Computed values

When AsBaHMg (space group No. 156) is calculated with r2SCAN, the net magnetization is 0.00 Bohr magnetons per atom. We ran PBEsol on Mg$_2$RhRu (space group No. 225) and found that its crystal density is 7.11 g/cc and its density of states at the Fermi level is 1.32 per eV per atom.